[PBEsol on HSE06 geometries] Si₃N₄ on the polar planes of Al₀.₂₅Ga₀.₇₅N, N vacancy (charge -1; 3.4 Å into the amorphous Si3N4 from the interface at the metal face (0001) of Al0.25Ga0.75N; nearest its centre are Si at 1.6 Å, Si at 1.7 Å and Si at 1.8 Å) in a stack (remark: atoms' shifts narrowly missed their lab check; one small model of the interface): initial-state ΔBE(N 1s) due to the defect (single atom, lower ΔBE of 2 site types 2.8 Å from defect center) = -0.60 eV, defect-induced ΔEB(N 1s) (initial state, one atom 2.8 Å from the defect center, higher of 2 distinct values there) = -0.50 eV, defect-induced N 1s core-level binding-energy shift without final-state effects, for an individual atom 3.0 Å from the defect centre = -0.45 eV, defect-induced N 1s core-level binding-energy shift without final-state effects, for an individual atom 3.1 Å from the defect centre = -0.64 eV, defect-induced N 1s core-level binding-energy shift without final-state effects, for an individual atom 3.2 Å from the defect centre = -0.28 eV, initial-state ΔBE(Si 2p) due to the defect (single atom, lower ΔBE of 2 site types 3.4 Å from defect center) = -0.43 eV